| compound | space group | method | AFQMC correction to the cohesive energy [eV/atom] |
|---|---|---|---|
| monoclinic MoB2O6 | Cm | AFQMC on cohesion (against r2SCAN) | -0.08 |
| tetragonal TlRbO2 | I-42d | AFQMC on cohesion (against r2SCAN) | 0.05 |
| cubic HgCs2S | Fm-3m | AFQMC on cohesion (against r2SCAN+rVV10) | -0.13 |
| tetragonal Li4SeO5 | I4/m | AFQMC on cohesion (against r2SCAN) | 0.03 |